Calculated properties

r²SCAN gives the strontium zirconium fluoride SrZrF6 [Cmme, #67] a volume of 13.8 Å³/atom.
linear response in r2SCAN gives the titanium vanadium carbide Ti2VC3 [Immm, #71] an electron-phonon coupling λ of 0.54.